Simulation summary

monoclinic PbLiRbCl4 [No. 11] | r²SCAN shifted to the HSE06 gap with spin–orbit coupling | refractive index n (λ → ∞) 1.85 | ion-clamped dielectric constant 3.44 | optical constant n at 589 nm 1.91 | long-wavelength birefringence 0.076 | birefringence Δn at 589 nm 0.083 | Abbe value 22